DFT results

Q: What does HSE06 give for the (Si_Hf–F_i) defect complex in monoclinic hafnium dioxide (remark: Si_Hf–F_i(+2) can rearrange into a lower defect; Si_Hf–F_i can rearrange into a lower defect; the host may rearrange around Si_Hf–F_i(+2); another spin is within 0.1 eV)?
A: The total magnetization for charge state q = +2 is 1 μ_B.